Zr2TiSn intermetallic (space group P4/mmm) by DFT-PBEsol => bulk modulus B_0 110 GPa
ordered Mo0.25W0.75C (space group Cm) by PET-OMat-S (machine-learned potential) => bulk modulus B_0 189 GPa